Simulation summary

According to r2SCAN, Co4 Ni3 [#176] has a plasma frequency ωp of 5.93 eV, a Fermi-surface rms average of vF of 4.42 ×10⁵ m/s, a bulk resistivity × electron mean free path of 10.0 ×10⁻¹⁶ Ω m², a minimum plasma frequency of 5.88 eV, a largest principal value of ωp of 5.96 eV and a ρ0λ along the best axis of 9.87 ×10⁻¹⁶ Ω m².
At the r2SCAN level, Al1 Ni3 Ti2 [#65] shows a plasma frequency ωp of 3.63 eV, a Fermi-surface rms average of vF of 3.26 ×10⁵ m/s, a bulk resistivity × electron mean free path of 13.4 ×10⁻¹⁶ Ω m², a minimum plasma frequency of 2.46 eV, a largest principal value of ωp of 4.92 eV and a ρ0λ along the best axis of 8.09 ×10⁻¹⁶ Ω m².
According to r2SCAN, Cu1 Ta1 Zn1 [#107] has a plasma frequency ωp of 6.03 eV, a Fermi-surface rms average of vF of 6.55 ×10⁵ m/s, a bulk resistivity × electron mean free path of 9.13 ×10⁻¹⁶ Ω m², a minimum plasma frequency of 4.73 eV, a largest principal value of ωp of 6.59 eV and a ρ0λ along the best axis of 7.51 ×10⁻¹⁶ Ω m².
According to r2SCAN, Hf6 Ir1 Sn1 [#148] has a plasma frequency ωp of 2.54 eV, a Fermi-surface rms average of vF of 2.98 ×10⁵ m/s, a bulk resistivity × electron mean free path of 24.2 ×10⁻¹⁶ Ω m², a minimum plasma frequency of 2.25 eV, a largest principal value of ωp of 2.67 eV and a ρ0λ along the best axis of 22.1 ×10⁻¹⁶ Ω m².